First-principles data

- FePt₄Zn (#123), -1.5% (001) biaxial strain: PBEsol+DMFT theoretical bandgap 0.00 eV
- SrCd₆As₂ (#123), at 3 GPa: r2SCAN V/N 22.2 Å3/atom
- Ru₃In₂B₂ (#65): LDA density of states within about 0.2 eV of the Fermi energy 0.576 states/eV per atom
- zinc-blende Si₀.₅Ge₀.₅, -2.4% uniaxial strain parallel to [001]: MACE-MPA-0 (machine-learned potential) strain energy per atom 3.031 meV per atom, uniaxial tensile stress (negative in compression) -1.812 GPa